DFT results

We ran RPBE ΔSCF on r2SCAN+rVV10 geometries on a surface Ru atom (bonded to 6 Al and 4 Ru, and to Ti of the adsorbate; 0.1 Å below the adsorbate-free surface's top heavy atom) beside intact adsorbed TiBr4 on bare RuAl(110) (coverage 1.00 per nm²) (remark: its lab check passed, but had no case like this; partly dissociated, with a bond stretched by over 18%; at best metastable, as a reacted form is lower) and found that its Ru 3d5/2 relative binding energy (substrate line set to zero) is 0.48 eV.